Calculated properties

RPBE//rev-vdW-DF2 gives CH3CH2CH3* dissociation to CH3CH2CH2* + H* at the (110) surface of tungsten (remark: not checked against measurements) a ΔE of reaction with adsorbates at infinite separation of -0.41 eV.